Computed values

Zr at the Rh(111)/α-quartz SiO₂(0001) coincidence interface with O-terminated SiO₂, most stable solute position, Γ = 1/0.81 atoms/nm², 13:4 interface supercell, twisted by 13.9°, SiO₂ lattice strained -1.5% and -1.5%; r²SCAN (remark: an idealized interface, with no sites tried inside the SiO2); shortest Zr-O distance from the solute 2.02 angstrom; shortest Zr-Rh distance from the solute 2.45 angstrom; q_Bader of the Zr solute 2.35 e; Zr solute Voronoi volume 12.2 Å³